[r²SCAN] Al5C3N [P6_3/mmc, No. 194], T = 300 K: 50% thermal conductivity accumulation frequency = 153 cm⁻¹, 90% thermal conductivity accumulation frequency = 392 cm⁻¹
[r²SCAN] magnesite (MgCO3) [R-3c, No. 167], T = 300 K: 50% thermal conductivity accumulation frequency = 157 cm⁻¹, 90% thermal conductivity accumulation frequency = 276 cm⁻¹
[r²SCAN] PtPdBaO6 [P312, No. 149], T = 300 K: 50% thermal conductivity accumulation frequency = 63 cm⁻¹, 90% thermal conductivity accumulation frequency = 218 cm⁻¹
[r²SCAN] β-PbO2 [P42/mnm], at 600 K: 50% thermal conductivity accumulation frequency = 67 cm⁻¹, 90% thermal conductivity accumulation frequency = 195 cm⁻¹
[r²SCAN+rVV10] AuCsPSeS2 [C2/m, No. 12], T = 300 K: 50% thermal conductivity accumulation frequency = 24 cm⁻¹, 90% thermal conductivity accumulation frequency = 66 cm⁻¹
[r²SCAN+rVV10] PdPS [Pbcn, No. 60], T = 600 K: 50% thermal conductivity accumulation frequency = 54 cm⁻¹, 90% thermal conductivity accumulation frequency = 126 cm⁻¹
[r²SCAN] Mg3SeS2 [Immm, No. 71], T = 300 K: 50% thermal conductivity accumulation frequency = 66 cm⁻¹, 90% thermal conductivity accumulation frequency = 194 cm⁻¹
[r²SCAN] TmPtSb [F-43m], at 600 K: 50% thermal conductivity accumulation frequency = 56 cm⁻¹, 90% thermal conductivity accumulation frequency = 127 cm⁻¹